We ran BEEF-vdW on rev-vdW-DF2 geometries on an ordered monolayer of the alkene C8H8 (Si-H* + R-CH=CH2 → Si-CH2CH2R*, R = phenyl) on H-terminated Si(110) (one H per surface Si atom) (3.19 molecules per nm², 2 per cell) (remark: not checked against measurements) and found that its reaction energy per molecule (from the uncoated surface and the gas, negative if favourable) is -1.31 eV.